Calculated properties

Task: estimate the BEEF-vdW result for Cl4CsKPd [Pmmm] ((001) in-plane biaxial strain of +3%).
Answer: E_strain 3.988 meV/atom and direction-averaged in-plane stress σ_ip (positive for tension) 0.674 GPa

Q: What does r2SCAN give for orthorhombic lanthanum yttrium oxide [Pnma] (+2.4% biaxial strain in (001), no Poisson relaxation)?
A: The E_strain is 16.80 meV/atom and the direction-averaged in-plane stress σ_ip (positive for tension) is 6.963 GPa.

Task: estimate the PBEsol result for Ga2SeTe2 [Imm2] (+3% biaxial strain in the (001) plane).
Answer: E_strain 9.675 meV/atom and direction-averaged in-plane stress σ_ip (positive for tension) 1.680 GPa

Q: What does PET-OMat-S (machine-learned potential) give for InKS [P21/m] (+3% biaxial strain in (001), no Poisson relaxation)?
A: The E_strain is 5.218 meV/atom and the direction-averaged in-plane stress σ_ip (positive for tension) is 0.812 GPa.